First-principles data

binary-encounter-Bethe (BEB) theory on Hartree-Fock orbitals with an ωB97M-V threshold run on gaseous WBr3, name: tungsten tribromide (remark: not checked against measurements; Hartree-Fock's electronic state may differ from DFT's) finished: electron-impact TICS at 70 eV = 16.2 Å², electron-impact TICS at 100 eV = 15.2 Å², electron-impact TICS at 200 eV = 11.6 Å², electron-impact TICS at 500 eV = 6.58 Å², electron-impact TICS at 1000 eV = 3.94 Å²
LDA on r2SCAN+rVV10 geometries run on short-circuited metal-ferroelectric-metal capacitor of P4mm BaTiO₃(001) with RuO₂-terminated SrRuO₃(001) as the metal, 17 cation planes thick, ending in BaO, cubic perovskite SrRuO3 strained to fit the film, abrupt single-domain model, with Ca in place of all the outermost cations at its top interface, at the top electrode (remark: the same calculation in r2SCAN+rVV10 missed its lab check; sensitive to spin; a band edge may be pinned at the Fermi level; a band edge is near the Fermi level in r2SCAN+rVV10, so carriers may spill into the film; includes any change in the interface's bonding) finished: electron barrier change ΔΦn upon polarization switching (away from the electrode minus toward it) = 0.64 eV
hybrid DFT (HSE06) run on monoclinic ZrO₂ [P2₁/c], silicon–vacancy complex (Si_Zr–V_O), most stable configuration of each charge state (remark: not checked against measurements) finished: trace of the relaxation volume tensor for q = +2, EF at the VBM = -1.4 Å3, relaxation volume in charge state +2 with the Fermi level at the conduction band minimum = -2.6 Å3, strain derivative of the defect formation energy, dE_f/dε, for biaxial tension in the (001) plane, q = +2, EF at the VBM = 213 meV/%, strain derivative of the defect formation energy under uniaxial tension along [100], charge state +2, Fermi level at the VBM = 72 meV/%
PBE0-D3(BJ)//ωB97X-D3(BJ) run on e + WF₄Cl₂ → F + WF₃Cl₂+ + 2e (dissociative ionization, gas phase) (remark: not checked against measurements) finished: thermodynamic threshold (T = 0 K) = 13.02 eV
B2GP-PLYP-D3(BJ)//ωB97X-D3(BJ) run on gas-phase dissociation ZnCp2 → ZnCp + Cp (remark: not checked against measurements) finished: bond dissociation energy (BDE) at 0 K = 2.56 eV
transition-state theory on optB88-vdW//r2SCAN+rVV10 run on W (110), bare, reaction HfCp(NMe2)3 → C11H22HfN3* + H* (by C-H scission; HfCp(NMe2)3 = (cyclopentadienyl)tris(dimethylamido)hafnium) at a full inhibitor layer of butanal (bound by butanal → C4H7O* + ½ H2; 4.0 per nm²), less one molecule per cell,, 1.48 nm² surface unit cell, gas-phase pressure of 10 Pa (remark: not checked against measurements; with estimated vibrations) finished: Arrhenius activation energy of the surface reaction starting from the adsorbed state at 250 °C = 0.50 eV, log10 of the surface reaction rate constant relative to the adsorbed state, k in s⁻¹, T = 250 °C = 3.4, log10 of the reaction probability per surface collision at 250 °C = -5.7
DFT (LDA) run on cation-codoped polar orthorhombic HfO₂ containing Lu (6.25% of cation sites) and Ta (6.25% of cation sites), zero external stress, single Hf₂₈Lu₂Ta₂O₆₄ SQS cell, lowest-lying free (unconstrained) switching path found, 32-f.u. cell (remark: not checked against measurements) finished: ΔEsw (switching barrier) = 57.9 meV per formula unit
PBE0-D3(BJ)/SMD//B3LYP-D4 run on H₃O⁺-promoted acid hydrolysis of the Si–N bond at the Si(NH₂)₂-NH unit of the silicon nitride model ring Si(NH₂)₂NH(SiH₂NH) in water, 3 added explicit waters, c(etchant) = 1 mol/L, along the associative path (remark: this method missed its lab check) finished: G(reactant complex) − G(separated reactants) at 25 °C = -17.5 kJ/mol, ΔG_TS1 relative to the sum of the isolated reactants (Si–O bond making, T = 25 °C) = 1.3 kJ/mol, G(first intermediate, adduct) − G(separated reactants) at 25 °C = -16.5 kJ/mol, G(INT2, adduct) − G(separated reactants) at 25 °C = -16.7 kJ/mol, Gibbs energy ΔG at 25 °C of the third intermediate (an adduct) referenced to infinitely separated reactants = -66.8 kJ/mol, free energy of TS4 (2 hydrogen transfers) relative to the isolated reactants at 25 °C = -53.8 kJ/mol
HSE06-D3(BJ) on r2SCAN+rVV10 geometries run on a parallel bilayer of PtSe2 on HfS2 in AbC CaB stacking, sites lettered from the bottom, anions in capitals, strained to a common lattice (remark: not checked against measurements) finished: dipole potential step (upper vacuum relative to lower vacuum) = 41.2 mV
r2SCAN+rVV10 run on a parallel bilayer of MoS2 in AbA BcB stacking, at +4% biaxial strain, sites lettered from the bottom, anions in capitals (remark: not checked against measurements) finished: calculated band gap Eg = 0.45 eV
DFT (r2SCAN) run on O_i in amorphous InGaZnO₄, at a site where it rests at charge 0 as a peroxide ion, with O bonded to Zn at 1.97 Å, Zn at 2.02 Å, In at 2.52 Å, and O bonded to Ga at 1.92 Å, In at 2.23 Å, Fermi level at the conduction band minimum, against ½O2 (remark: a learned potential made the glass; not checked against measurements, and a related check on crystals missed; a single hole may be bound too weakly; one site in one model; a lower form of another sort isn't counted) finished: E^f (q = -1) = 0.39 eV
PBE0-D3(BJ)//ωB97X-D3(BJ) run on gas-phase reaction MoF6 + cyclo[NHSiH2NHSiH2] → Mo(NHSiH2NHSiH2F)F5, second reactant: a molecular model of a silazane ring of two Si; surface modeled: silicon nitride (remark: not checked against measurements; a structure keeps a stray imaginary mode) finished: activation enthalpy at 298 K relative to the separated reactants on the singlet surface = -15.2 kJ/mol
r2SCAN+rVV10 run on AlMe2(OiPr) adsorbed on amorphous HfO2 with 6.7 OH per nm², adsorbed as the whole molecule, 0.84 per square nanometre (remark: one small patch, and a learned potential made the glass) finished: shortest bond from adsorbate O to surface Hf = 2.23 Å, shortest bond from adsorbate Al to surface O = 1.86 Å, largest Al-O bond length change upon adsorption = 0.127 Å, largest Al-C bond length change upon adsorption = 0.023 Å, largest C-O bond length change upon adsorption = 0.013 Å
rev-vdW-DF2 run on AlCl/Al₃Ti(110) (Al-terminated) finished: change in zero-point energy upon adsorption = 0.04 eV, Bader charge on the adsorbate (net) = -0.25 e, Δφ on adsorption at 1.4 nm² per adsorbate = 0.26 eV, top harmonic vibrational frequency of the adsorbed species = 529 cm-1
DFT (r2SCAN) run on C54-TiSi₂, ruthenium–vacancy complex (Ru_Ti–V_Ti), most stable configuration on the diffusion path (remark: a rival form or path lies close; not checked against measurements) finished: minimum principal component of the elastic dipole tensor (positive = expansive) = -12.9 eV, median of the three elastic dipole tensor eigenvalues (positive when the crystal tends to expand) = -9.2 eV, elastic dipole tensor, max. principal value (> 0 for expansion) = -5.2 eV
harmonic transition-state theory on RPBE//rev-vdW-DF2 run on *CH₃CH → *CH₃C + *H on t-MoSi₂(112) (tetragonal phase, Si-terminated) finished: base-10 logarithm of the forward reaction rate constant in s⁻¹ at 200 °C = 5.6, base-10 logarithm of the forward reaction rate constant in s⁻¹ at 300 °C = 7.0, base-10 logarithm of the forward reaction rate constant in s⁻¹ at 400 °C = 7.9, lg(k_rev/s⁻¹) at 300 °C, site-normalised, unit coverages = 3.7